In₂Zn₂Sc₂YLa (P4̄m2, #115); HISS; N(E) within ~0.4 eV of EF 0.565 states/eV per atom; GH 33.52 GPa; VRH-averaged elastic modulus E 85.49 GPa; maximum phonon frequency at Γ (simulation cell) 209.2 cm-1; Hill-averaged Poisson ratio 0.275; polycrystalline longitudinal sound velocity 4.304 km/s
SnCa₂O₄ (Pbam, #55), Mg at the Sn position, 1/4 substitution; HSE12s; theoretical widest DOS gap near the Fermi level EF 2.761 eV; theoretical energy of the lowest unoccupied state relative to the highest occupied state 1.845 eV; net spin magnetic moment per cell 2 Bohr magnetons; largest local magnetic moment (spin contribution) 0.825 Bohr magnetons; vs experiment: undoped SnCa2O4 (Pbam): band gap 5.05 eV
(0 1 0)-oriented YHOS surface (P2₁/m, #11), 5.8-Å-thick slab; HSE06; theoretical E_gap 3.6 eV
IrMo (Pmma, #51); LAK; theoretical E_gap 0.0 eV